First-principles data

Ru(C2H5)Cp(CO)2 adsorbed on Ru(10-15)
functional: rev-vdW-DF2
d_min(Ru_ads-Ru_surf): 2.56 Å
nearest-neighbour C_ads–Ru_surf distance: 2.05 Å
nearest-neighbour O_ads–Ru_surf distance: 2.08 Å
max. Ru-C bond length (adsorbate): 2.21 Å
maximum C–C bond distance in the adsorbate: 1.52 Å
max. C-O bond length (adsorbate): 1.27 Å

SiMe3Cl adsorbed on bare hexagonal La2O3(0001), coverage 0.83 per nm², reacted: split into SiC3H9 (on O) and Cl (on La), 1 Si-Cl bond opened
functional: r²SCAN+rVV10
remark: not checked against measurements; other products may be lower
E_ads for reactive adsorption from the gas phase (negative if exothermic): -2.32 eV

O interstitial in amorphous In-Zn-O (In:Zn = 2:1), at a site where it rests at charge 0 as a peroxide ion, with O bonded to In at 2.22 Å, In at 2.25 Å, and O bonded to In at 2.22 Å, In at 2.31 Å, Zn at 2.40 Å
functional: DD-PBE0
remark: a learned potential made the glass; not checked against measurements, and a related check on crystals missed; a single hole may be bound too weakly; one site in one model
acceptor level (−1/0) below Ec: 0.45 eV
double acceptor level (−2/−1) below Ec: 1.27 eV
acceptor ionization energy (−1/0): 2.18 eV
double acceptor level (−2/−1) above Ev: 1.36 eV

hydroxylated monoclinic ZrO2(-111), with 4.5 bridging OH per nm², O atom (in C5HF6O2; bonded to C, and to Zr of the surface; one of 2 alike) of reacted hexafluoroacetylacetone (enol) (split into C5HF6O2 (on Zr) and H (on O)), coverage 0.75 per nm²
functional: PBEsol ΔSCF on r²SCAN+rVV10 geometries
remark: its lab check passed, but had no case like this; other products may be lower; less sure, as electrons probably drifted into a level that the hole pulls down
O 1s binding energy (referenced to the vacuum level of the adsorbate-free surface, calibrated to one measured line): 536.97 eV
O 1s core-level shift with respect to the substrate line: 2.14 eV

amorphous mixed oxide of indium, gallium and zinc in the atomic proportions 5:1:6, O atom (bonded to 1 In and 2 Zn at 1.91 to 2.08 Å), no defects, quench #2
functional: r2SCAN meta-GGA
remark: such values missed their lab check; a learned potential made the glass
¹⁷O quadrupolar coupling constant C_Q: -3.19 MHz
η (EFG): 0.87

Co at the coincidence interface of Mo(110) with O-terminated α-quartz SiO2(0001), most stable site, one solute atom per 1.19 nm², matched at 17:6 surface cells, rotated by 4.7°, SiO2 strained by -0.9% and -4.3%
functional: r2SCAN meta-GGA
remark: an idealized interface, with no sites tried inside the SiO2; the partner has distorted
shortest Co–Mo interatomic distance involving the solute: 2.43 Å
shortest Co–O interatomic distance involving the solute: 3.31 Å
Bader charge on the Co solute atom: -0.25 e
Hirshfeld magnetic moment on the Co solute atom: 1.61 μB
Voronoi volume VV of solute Co: 16.4 Å³

neutral F atom interacting with a neutral Mn atom in vacuum, head-on impact, CM-frame energies, lowest electronic state obtained
functional: scalar-relativistic r²SCAN
remark: not checked against measurements
apsis of the collision at 1000 eV: 0.3898 Å
apsis of the collision at 3000 eV: 0.2424 Å

the gas-phase reaction CHCCHCHCCH → CHCCHCCCH + H
functional: a collision-limit estimate on CCSD(T)//PBE0-D3(BJ) with Lindemann falloff
remark: not checked against measurements
lg(k_upper / s⁻¹) at 300 °C, 100 Pa of N2: -21.7

the reaction cyclo[CH2CH2CHCHCH]* → CpH* + H* on Al/Ir-terminated IrAl(110)
functional: RPBE//rev-vdW-DF2
forward barrier Ea,fwd, referenced to the adsorbed reactant: 0.65 eV

amorphous SiO2 with an areal OH density of 4.1 groups/nm², reaction O-H* + O-AlCl2* → (O)2AlCl* + HCl (later ligand exchange; following O-H* + AlCl3 → O-AlCl2* + HCl; the grafted Al is bonded to one O and one OH of the surface), lateral cell area of 1.45 nm²
functional: rev-vdW-DF2//r²SCAN+rVV10
remark: r2SCAN+rVV10 missed its lab check on barriers; one patch of a glass that a learned potential made; other bonds change too
ΔE‡_rev (adsorbed products): 0.35 eV
overall barrier height, largest energy difference between any state and a later, higher one, counting desorption: 1.70 eV

AlSb, tungsten replacing aluminum, growth conditions chosen to minimise the dopant's formation energy, chemical potentials of 0 eV (W) and -0.48 eV (Al) referenced to the elements
functional: r²SCAN+rVV10 with HSE06 band edges
remark: not checked against measurements
formation energy in the +1 charge state with the Fermi level at the valence band maximum: 2.94 eV
formation energy in the 0 charge state with the Fermi level at the valence band maximum: 3.89 eV
formation energy in the -1 charge state with the Fermi level at the valence band maximum: 5.27 eV
formation energy in the -2 charge state with the Fermi level at the valence band maximum: 7.33 eV
formation energy in the -3 charge state with the Fermi level at the valence band maximum: 9.78 eV
defect formation energy at mid-gap: 3.81 eV

Ge (space group Fd-3m), Sn on Ge's site at the 90° Shockley partial, Burgers vector 1/6⟨112⟩, line along ⟨110⟩, glide plane (111), core structure: glide set, with the single-period reconstruction, one defect per 16.1 Å of line
functional: HSE06 on r²SCAN geometries
remark: not checked against measurements; an electronic state is unsure
most stable charge state at the dislocation core with the Fermi level at mid-gap: 0.00 e
equilibrium charge state q in the bulk for EF = E_VBM + Eg/2: 0.00 e

interstitial N atom in the subsurface layers of the Al/Ni-terminated NiAl(110) slab, 1.4 N/nm², most stable site at a depth of 2.15–4.3 Å
functional: r²SCAN+rVV10 on rescaled rev-vdW-DF2 geometries
remark: the same calculation in rev-vdW-DF2 missed its lab check on pure metals
solution energy of nitrogen with respect to gaseous NH3 less 3/2 H2 (exothermic negative): 2.25 eV
energy relative to the adsorbed state N*: 1.73 eV

reaction Si(SiH3)F2-SiH3 + H3PO4 (Si-Si cleavage, aqueous, Si cluster model), 3 extra explicit H2O, [etchant] = 1 M, associative pathway
functional: ωB97M-V/SMD//B3LYP-D4
remark: this method missed its lab check
gas-phase electronic contribution to the activation free energy at 25 °C: -10.1 kJ/mol
implicit solvation term in ΔG‡ (25 °C): 46.7 kJ/mol
zero-point component ΔE_ZPE of the Gibbs activation energy at 25 °C: 1.5 kJ/mol
thermal contribution to the activation enthalpy (excluding zero-point energy) at 25 °C: -3.1 kJ/mol
−TΔ‡S (25 °C): 61.8 kJ/mol

beta-TiCu3, b > c > a
functional: r²SCAN + Boltzmann transport with electron-phonon scattering
remark: this method missed its lab check
ρa(295 K), phonon-limited: 34.9 μΩ·cm
phonon-limited electrical resistivity along b at 295 K: 19.5 μΩ·cm
electrical resistivity due to phonon scattering at 295 K, current along c: 42.4 μΩ·cm
phonon-limited ρ (295 K, from direction-averaged σ): 29.0 μΩ·cm
λ_mfp at 295 K, from ρλ/ρe-ph: 4.09 nm

Al (space group Fm-3m), Ti-O pair (Ti on Al's site and interstitial O), 108-site supercell, 2.04 Å apart, sharing 3 host neighbours, O beside 3 Al
functional: r2SCAN meta-GGA
remark: not checked against measurements; the interaction reaches far, so further shells and periodic images may matter
binding energy (positive for attraction): -0.166 eV